formula, symmetry, functional, "speed of sound (longitudinal, polycrystalline) [km/s]", isotropic aggregate V_S [km/s], Debye temperature derived from elastic moduli [K], expt.
BN, F-43m, PET-OMAD-S+D3(BJ) (machine-learned potential), 15.26, 9.808, 1786, "longitudinal speed of sound 16000 m/s (zinc blende, orientational average, inelastic X-ray scattering), transverse speed of sound 11200 m/s (zinc blende, orientational average, inelastic X-ray scattering), Debye temperature 1700 K (zincblende, derived from infrared spectrum, infrared spectroscopy)"
cadmium(II) oxide, Fm-3m, PBE+D3, 4.812, 2.354, 329.9, Debye temperature 415 K (cubic)
AlAs3Ga2In3P3, P31m, r²SCAN, 5.023, 2.829, 323.8, -
As3Ga4In2P3, Cm, PET-OMat-S (machine-learned potential), 4.811, 2.772, 317.5, -
rock salt scandium mononitride, Fm-3m, MACE-MPA-0 (machine-learned potential), 9.840, 6.218, 902.0, Debye temperature 721 K
Al2B3GaP6, Cm, PET-MAD-S 1.6+D3(BJ) (machine-learned potential), 8.254, 5.057, 664.9, -
Al3Ga3P4Sb2, Cm, PET-OMAD-S (machine-learned potential), 5.456, 3.075, 359.7, -
As4Cd3Li4Zn, P-43m, PBE+D3(BJ)+U, 4.397, 2.563, 316.6, -